DFT results

Crystal; Space group; Functional; Remark; Result
tetragonal YMoGe; P4/nmm, #129; PBEsol+DMFT; -; "largest persistent d-electron local moment in the paramagnet 0.074 μB; largest instantaneous d-electron local moment 1.747 μB; quasiparticle mass enhancement factor m*/mb 1.037"
tetragonal K₂BaMgP₂; P4̄m2, #115; TASK; -; calculated VBM–CBM gap 2.15 eV
orthorhombic ordered BaScAs₀.₅P₀.₅; Imma, #74; MS-B86bl; doubtful: it includes the strain energy of another functional's geometry; enthalpy of formation -0.98 eV per atom
triclinic GaPS₂Se₂; P1, #1; r2SCAN; without LO-TO splitting; highest-frequency Γ mode without LO–TO splitting 520 cm-1
rhombohedral Pb₃Sc₄O₉; R3̄, #148; r2SCAN; without LO-TO splitting; highest-frequency Γ mode without LO–TO splitting 737 cm-1
orthorhombic WIn₂SbO₈; Cmmm, #65; vdW-DF-C09; -; cell volume per atom 12.8 Å^3/atom
rhombohedral Na₄BaAs₂; R3̄m, #166; B3PW91; -; calculated VBM–CBM gap 1.49 eV
rhombohedral Sn₃SSe₅; R3, #146; AK13; -; "relative permittivity εr (electronic contribution, averaged over directions) 7.223; zero-frequency electronic refractive index (directional average) 2.688"